Computed values

Q: What does rev-vdW-DF2 give for the La_Ta defect in 2H-tantalum disulfide (1 in 8) (remark: doubtful: it includes the strain energy of another functional's geometry)?
A: The substitution energy is 1.63 eV.

Q: What does r2SCAN+SOC give for the K_Sr defect in trigonal Ba₃Sr₂In₄ (P3̄m1, trigonal) (1 in 8) (remark: doubtful: it includes the strain energy of another functional's geometry)?
A: The substitution energy is 0.90 eV.

Task: estimate the r2SCAN+rVV10+SOC result for the Zr_Ti defect in tetragonal TiWRu₃Co₃ (P4̄m2, tetragonal) (1 in 4).
Answer: substitution energy 0.39 eV

Task: estimate the vdW-DF-cx result for Cu substituting for Zn (next to 4 Ru and 8 Zn) in RuAg2Zn5 (C2/m) (1 in 20) (remark: doubtful: it includes the strain energy of another functional's geometry).
Answer: substitution energy 0.07 eV

Task: estimate the HSE result for the In_Sn defect in orthorhombic KSn₂I₅ (Fmmm, orthorhombic) (1 in 8).
Answer: substitution energy 0.62 eV

Task: estimate the r2SCAN+rVV10 result for the Fe_Ir defect in trigonal IrGe₄ (P3₁21, trigonal) (1 in 6).
Answer: substitution energy 1.60 eV

Task: estimate the GGA-PBEsol result for Sn substituting for Sb (site 3 of 3) in Ga2AlAsSb2 (P2) (1 in 8).
Answer: substitution energy 0.64 eV

Task: estimate the MS-B86bl result for the Ge_Sn defect (8-fold site) in monoclinic In₅Ga₂Sn₄ (C2/m, monoclinic) (1 in 12) (remark: doubtful: it includes the strain energy of another functional's geometry).
Answer: substitution energy 0.37 eV

Q: What does GGA-PBEsol give for the Fe_Ca defect in rhombohedral CaNbO₃ (R3c, rhombohedral) (1 in 6) (remark: doubtful)?
A: The substitution energy is 5.29 eV.

Task: estimate the rVV10 result for the As_S defect (3-fold site) in monoclinic Sb₂S₂Se (C2/m, monoclinic) (1 in 12).
Answer: substitution energy 1.26 eV

Q: What does r2SCAN+rVV10 give for C substituting for Zn in spinel ZnGa2O4 (Fd-3m) (1 in 4)?
A: The substitution energy is 6.52 eV.

Task: estimate the DFT-LDA result for the Te_S defect in tetragonal copper aluminum disulfide (P4̄m2, tetragonal) (1 in 32) (remark: doubtful: it includes the strain energy of another functional's geometry).
Answer: substitution energy 1.74 eV

Q: What does GGA-PBEsol give for Au substituting for Sn (next to 3 S and 3 Se) in Pb3Sn3S4Se2 (P-1) (1 in 9)?
A: The substitution energy is 1.39 eV.

Task: estimate the GGA-PBEsol result for the Ba_Cs defect in tetragonal CsAgCl₃ (I4/mmm, tetragonal) (1 in 6).
Answer: substitution energy -2.92 eV

Task: estimate the SCAN+rVV10 result for Y substituting for Sb (site 1 of 2) in hexagonal GeSb4Te7 (P-3m1) (1 in 12) (remark: doubtful: it includes the strain energy of another functional's geometry).
Answer: substitution energy -3.34 eV

Q: What does vdW-DF2 give for the N_O defect (3-fold site) in M-type gadolinium tantalate (1 in 16) (remark: doubtful: it includes the strain energy of another functional's geometry)?
A: The substitution energy is 5.48 eV.

Q: What does r²SCAN give for the Pb_Sn defect (site 2 of 3) in orthorhombic La₂Pd₃TiSn₄ (C222, orthorhombic) (1 in 12)?
A: The substitution energy is 0.59 eV.

Task: estimate the r2SCAN+rVV10 result for F substituting for O (next to 1 Fe) in K2NaFeO3 (Cmme) (1 in 12).
Answer: substitution energy -0.98 eV

Task: estimate the r²SCAN result for Ga substituting for Ge in Li2BaCd2Ge2 (R-3m) (1 in 8).
Answer: substitution energy 0.53 eV

Task: estimate the PET-OMat-S (machine-learned potential) result for the As_Bi defect in tetragonal Pt₉In₂Bi (P4/mmm, tetragonal) (1 in 4).
Answer: substitution energy 0.08 eV

Task: estimate the rev-vdW-DF2 result for the Bi_Sb defect in trigonal Sn₂Sb₂Te₅ (P3̄m1, trigonal) (1 in 8).
Answer: substitution energy -0.26 eV

Task: estimate the vdW-DF3-opt2 result for the Na_Zr defect (18-fold site) in hexagonal Zr₂Ru₁₂Si₇ (P6̄, hexagonal) (1 in 4) (remark: doubtful: it includes the strain energy of another functional's geometry).
Answer: substitution energy 3.31 eV

Q: What does DFT-LDA give for the Cu_Au defect in tetragonal Ni₂AuIn (P4/mmm, tetragonal) (1 in 8) (remark: doubtful: it includes the strain energy of another functional's geometry)?
A: The substitution energy is 0.34 eV.

Q: What does r2SCAN+rVV10 give for the Ir_Pd defect in tetragonal Zr₂Pd₂InSb (I4̄2d, tetragonal) (1 in 8) (remark: doubtful: it includes the strain energy of another functional's geometry)?
A: The substitution energy is -0.08 eV.

Task: estimate the r²SCAN result for Li substituting for Pd in Ti2Pd2Ni2InAl (P-4m2) (1 in 8).
Answer: substitution energy 1.01 eV

Q: What does r2SCAN+rVV10 give for the Sb_Ge defect in monoclinic Li₂SnGeS₄ (Cm, monoclinic) (1 in 4)?
A: The substitution energy is 1.87 eV.

Q: What does r²SCAN give for the Ca_K defect in tetragonal Rb₂KNbO₄ (I4̄2m, tetragonal) (1 in 4)?
A: The substitution energy is 0.12 eV.

Q: What does SevenNet-0 (machine-learned potential) give for vanadium replacing Ti (site 2 of 3) in orthorhombic Ti₅Pd (Cmmm, orthorhombic) (1 in 20)?
A: The substitution energy is 0.34 eV.

Q: What does DFT-LDA give for the O_N defect (site 2 of 2) in triclinic MgSc₃N (P1, triclinic) (1 in 6) (remark: doubtful: it includes the strain energy of another functional's geometry)?
A: The substitution energy is -2.07 eV.

Q: What does DFT-LDA give for the Ge_O defect in hexagonal mercuric oxide (1 in 12)?
A: The substitution energy is 2.97 eV.

Task: estimate the PET-OMat-S+D3(BJ) (machine-learned potential) result for the Rh_Zn defect (site 2 of 3) in 6H-zinc sulfide (1 in 18).
Answer: substitution energy 2.97 eV

Task: estimate the r²SCAN result for Te substituting for S (next to 3 Sn) in a sheet of TaSn2S4Se2 (1 in 12).
Answer: substitution energy 0.69 eV